formula  case  functional  remark  result
5-layer stack of BN in Ab Ca Ab Ca Ac stacking  site order: bottom to top, uppercase = anion  optB86b-vdW  not checked against measurements  a (fixed at the monolayer value) 2.510 Å; interlayer binding energy E<sub>b</sub> per interface 25.51 meV/Å^2; dipole potential step (upper vacuum relative to lower vacuum) -143.3 mV; 2D electric polarization along the upward surface normal -1.269 pC/m
5-layer stack of WSe2 in AbA BcB CaC AcA BaB stacking  site order: bottom to top, uppercase = anion  r²SCAN+rVV10  -  a (fixed at the monolayer value) 3.303 Å
antiparallel bilayer of WS2 sliding from AbA BaB to AbA CbC stacking  site order: bottom to top, uppercase = anion  DFT-LDA  not checked against measurements  a (fixed at the monolayer value) 3.131 Å; activation barrier E<sub>a</sub> for lateral sliding from the AbA BaB stacking order 31.49 meV per unit cell; sliding barrier per area (initial stacking AbA BaB) 3.709 meV/Å^2; sliding barrier height (initial stacking AbA CbC) 2.78 meV per unit cell; peak interfacial shear stress for layers sliding out of the AbA BaB configuration 781 MPa
5L MoS<sub>2</sub> (AbA CaC AcA CbC BcB)  site order: bottom to top, uppercase = anion  rev-vdW-DF2  not checked against measurements  a (fixed at the monolayer value) 3.163 Å; interlayer binding energy E<sub>b</sub> per interface 22.71 meV/Å^2; dipole potential step (upper vacuum relative to lower vacuum) -0.2 mV; 2D electric polarization along the upward surface normal -0.002 pC/m
stack of α-In2Se3-type In2S3 (fourfold side down), α-In2Se3-type In2S3 (fourfold side up) and α-In2Se3-type In2S3 (fourfold side down) (bottom to top) in AbBcA BcAaB AbBcA stacking  site order: bottom to top, uppercase = anion  DFT-LDA  not checked against measurements  a (fixed at the monolayer value) 3.824 Å; dipole potential step (upper vacuum relative to lower vacuum) -1535.9 mV; 2D electric polarization along the upward surface normal -13.599 pC/m
bilayer of WSSe (S-W-Se from the bottom) on WSSe (Se-W-S from the bottom) sliding from AbA BcB to AbA CaC stacking  site order: bottom to top, uppercase = anion  r²SCAN+rVV10  not checked against measurements  a (fixed at the monolayer value) 3.237 Å; magnitude of the electrostatic potential step across a lone WSSe layer on this lattice 0.716 V; shift in the vacuum electrostatic potential step, Δ(V<sub>above</sub> − V<sub>below</sub>) 126.5 mV; 2D ferroelectric polarization (half the magnitude of the out-of-plane dipole change per area on switching) 0.560 pC/m; interlayer binding energy 21.63 meV/Å^2; E<sub>barrier</sub> for interlayer sliding 15.25 meV per unit cell
an α-In2Se3-type monolayer of Ga2Se3  at -2% biaxial strain, relaxed from a polar start, fourfold metal below and sixfold above  DFT (PBEsol)  not checked against measurements  lattice parameter a 3.696 Å; thickness d (outermost atomic plane to outermost atomic plane) 6.37 Å; height of the middle anion above the metals' mean 0.368 Å; 2D electric polarization along the upward surface normal -10.77 pC/m; ΔV (vacuum above minus vacuum below) -1.217 V; mean in-plane 2D stress (positive if tensile) -2.77 N/m
6-layer stack of InSe in AbbA BccB AbbA BccB AbbA BccB stacking  site order: bottom to top, uppercase = anion  rev-vdW-DF2  not checked against measurements  a (fixed at the monolayer value) 4.035 Å; interlayer binding energy E<sub>b</sub> per interface 15.87 meV/Å^2; dipole potential step (upper vacuum relative to lower vacuum) -7.0 mV; 2D electric polarization along the upward surface normal -0.062 pC/m
parallel-stacked heterobilayer of HfSe<sub>2</sub> on GaSe sliding from the AbbA BcA to the AbbA CaB configuration  site letters run upward, cations lowercase and anions uppercase, layers constrained to equal in-plane lattice constants  DFT-LDA  not checked against measurements  lattice parameter a 3.691 Å; shift in the vacuum electrostatic potential step, Δ(V<sub>above</sub> − V<sub>below</sub>) 136.6 mV; 2D ferroelectric polarization (half the magnitude of the out-of-plane dipole change per area on switching) 0.605 pC/m; sliding barrier (out of AbbA BcA stacking) 26.02 meV per unit cell; sliding barrier per area (out of AbbA BcA stacking) 2.205 meV/Å²; sliding barrier (out of AbbA CaB stacking) 4.90 meV per unit cell
MoSe<sub>2</sub> with 4 layers in the bottom-to-top sequence AbA, CaC, AcA, CbC  site order: bottom to top, uppercase = anion  optB86b-vdW  not checked against measurements  a (fixed at the monolayer value) 3.291 Å; interlayer binding energy E<sub>b</sub> per interface 25.09 meV/Å^2; dipole potential step (upper vacuum relative to lower vacuum) 0.0 mV; 2D electric polarization along the upward surface normal 0.000 pC/m
antiparallel ZrSe<sub>2</sub> homobilayer switching from AbC AcB to AbC BaC stacking by interlayer sliding  under +4% biaxial strain, stacking listed bottom to top, anions in uppercase  optB86b-vdW  not checked against measurements  cell parameter a (kept at the isolated-layer value, including the applied strain) 3.914 Å; shift in the vacuum electrostatic potential step, Δ(V<sub>above</sub> − V<sub>below</sub>) -94.6 mV; 2D ferroelectric polarization (half the magnitude of the out-of-plane dipole change per area on switching) 0.419 pC/m; 2D elastic stiffness constant C<sub>11</sub> of the monolayer 52.7 N/m; 2D elastic stiffness constant C<sub>12</sub> of the monolayer 5.8 N/m
bilayer of WSSe (Se-W-S from the bottom) on MoSe2 sliding from AbA BaB to AbA CbC stacking  site letters run upward, cations lowercase and anions uppercase, layers constrained to equal in-plane lattice constants  optB86b-vdW  not checked against measurements  lattice parameter a 3.259 Å; shift in the vacuum electrostatic potential step, Δ(V<sub>above</sub> − V<sub>below</sub>) 4.9 mV; 2D ferroelectric polarization (half the magnitude of the out-of-plane dipole change per area on switching) 0.022 pC/m
three-layer WSe<sub>2</sub>/MoSe<sub>2</sub>/WSe<sub>2</sub> vdW heterostack with stacking order AbA-BcB-AbA  site letters run upward, cations lowercase and anions uppercase, layers constrained to equal in-plane lattice constants  rev-vdW-DF2  not checked against measurements  lattice parameter a 3.297 Å; interlayer binding energy E<sub>b</sub> per interface 22.60 meV/Å^2; dipole potential step (upper vacuum relative to lower vacuum) 0.0 mV; 2D electric polarization along the upward surface normal 0.000 pC/m
bilayer α-In<sub>2</sub>Se<sub>3</sub> (tetrahedral sides facing each other) sliding from AcBbA BcCaB to AcBbA CaAbC stacking  under +4% biaxial strain, stacking listed bottom to top, anions in uppercase  rev-vdW-DF2  not checked against measurements  cell parameter a (kept at the isolated-layer value, including the applied strain) 4.219 Å; shift in the vacuum electrostatic potential step, Δ(V<sub>above</sub> − V<sub>below</sub>) -38.3 mV; 2D ferroelectric polarization (half the magnitude of the out-of-plane dipole change per area on switching) 0.170 pC/m; 2D elastic stiffness constant C<sub>11</sub> of the monolayer 49.0 N/m; 2D elastic stiffness constant C<sub>12</sub> of the monolayer 18.3 N/m
3-layer stack of H-MoTe2 in AbA BcB AbA stacking  site order: bottom to top, uppercase = anion  optB86b-vdW  not checked against measurements  a (fixed at the monolayer value) 3.518 Å; interlayer binding energy E<sub>b</sub> per interface 24.83 meV/Å^2; dipole potential step (upper vacuum relative to lower vacuum) 0.0 mV; 2D electric polarization along the upward surface normal 0.000 pC/m
three-layer MoS<sub>2</sub>/MoS<sub>2</sub>/WS<sub>2</sub> van der Waals heterostructure in the AbA BaB AcA configuration (listed from the bottom up)  site letters run upward, cations lowercase and anions uppercase, layers constrained to equal in-plane lattice constants  optB86b-vdW  not checked against measurements  lattice parameter a 3.164 Å; interlayer binding energy E<sub>b</sub> per interface 25.18 meV/Å^2; dipole potential step (upper vacuum relative to lower vacuum) -22.7 mV; 2D electric polarization along the upward surface normal -0.201 pC/m
a 3-layer stack of GaSe in AbbA BccB CbbC stacking  sites lettered from the bottom, anions in capitals  DFT-LDA  not checked against measurements  a (fixed at the monolayer value) 3.706 Å; dipole potential step (upper vacuum relative to lower vacuum) -31.1 mV; 2D electric polarization along the upward surface normal -0.275 pC/m
antiparallel SnSe<sub>2</sub> homobilayer switching from AbC AcB to AbC BaC stacking by interlayer sliding  under +2% biaxial strain, stacking listed bottom to top, anions in uppercase  r²SCAN+rVV10  not checked against measurements  cell parameter a (kept at the isolated-layer value, including the applied strain) 3.892 Å; shift in the vacuum electrostatic potential step, Δ(V<sub>above</sub> − V<sub>below</sub>) -46.5 mV; 2D ferroelectric polarization (half the magnitude of the out-of-plane dipole change per area on switching) 0.206 pC/m; interlayer binding energy 16.16 meV/Å^2; E<sub>barrier</sub> for interlayer sliding 23.08 meV per unit cell; energy barrier per unit area for interlayer sliding 1.760 meV/Å^2
antiparallel PtSe<sub>2</sub> homobilayer switching from AbC AcB to AbC BaC stacking by interlayer sliding  P<sub>⊥</sub> = 2 GPa, sites bottom → top, anions uppercase  DFT-LDA  not checked against measurements  a (fixed at the monolayer value) 3.679 Å; shift in the vacuum electrostatic potential step, Δ(V<sub>above</sub> − V<sub>below</sub>) -255.1 mV; 2D ferroelectric polarization (half the magnitude of the out-of-plane dipole change per area on switching) 1.129 pC/m; E<sub>barrier</sub> for interlayer sliding 56.39 meV per unit cell; energy barrier per unit area for interlayer sliding 4.812 meV/Å^2; maximum interlayer shear stress 1134 MPa